compound & symmetry & functional & result \\
\hline
Mn(H2SO4)2(HSO4)2 & P21/c & r²SCAN+U+rVV10 & mean Bader effective charge QB of Mn 1.68 e; mean Bader effective charge QB of H 0.68 e; mean Bader effective charge QB of S 4.08 e; mean Bader effective charge QB of O -1.38 e \\
TlHI2 & P21/c & r²SCAN+rVV10 & mean Bader effective charge QB of Tl 0.61 e; mean Bader effective charge QB of H 0.05 e; mean Bader effective charge QB of I -0.33 e \\
Hg2Mo2O7 & P-1 & r2SCAN & mean Bader effective charge QB of Hg 0.67 e; mean Bader effective charge QB of Mo 2.81 e; mean Bader effective charge QB of O -1.00 e \\
C12H12Cl3N2Sb & P-1 & r²SCAN+rVV10 & mean Bader effective charge QB of N -1.38 e; mean Bader effective charge QB of H 0.08 e; mean Bader effective charge QB of C 0.17 e; mean Bader effective charge QB of Sb 1.72 e; mean Bader effective charge QB of Cl -0.64 e \\